Au<sub>2</sub>CdGeTe<sub>4</sub> [Amm2, orthorhombic] was studied in HSE06, where its computed band gap equals 0.0 eV. Within HSE12, lanthanum antimonide [P6<sub>3</sub>/mmc, hexagonal] is found to have a computed band gap of 0.2 eV. In the lab, LaSb (NaCl type, Fm-3m) shows a band gap of 0 eV (a metal, no gap). Within evGW0@r2SCAN, elpasolite Cs<sub>2</sub>NaInF<sub>6</sub> is found to have a computed band gap of 9.8 eV. PdAu<sub>2</sub>Sn<sub>4</sub> [R-3m, rhombohedral] was studied in HSE12s, where its computed band gap equals 0.0 eV. HfZrTi2Ge8 [Pmm2] was studied in PBEsol, where its computed band gap equals 0.0 eV. CdZrCu<sub>4</sub> [F-43m, cubic] was studied in HSE06, where its computed band gap equals 0.0 eV. Within HSE06, CuNbO3 [C2/m] (+1.5% uniaxial strain along [001], other dimensions held) is found to have a computed band gap of 2.3 eV. As measured, unstrained CuNbO3 (C2/m) has a band gap of 2.0 eV (approximate value). Within optB88-vdW, Sb [Cmmm] is found to have a computed band gap of 0.0 eV. Experiment gives Sb (amorphous) a band gap of 0.1 eV.